DFT results

[rigid-ion Morse (force field)] LiNbO3-type nickel titanium oxide, +1% biaxial strain parallel to (0001): strain energy = 2.512 meV per atom, ⟨σ_∥⟩ (tension positive) = 3.920 GPa